Formula & Symmetry & System & Method & 50% quantile of the κ_L-weighted phonon frequency distribution [cm⁻¹] & 90% quantile of the κ_L-weighted phonon frequency distribution [cm⁻¹] \\
\hline
Al1 Ge1 S1 & R-3m & at 600 K & r²SCAN+rVV10 & 68 & 175 \\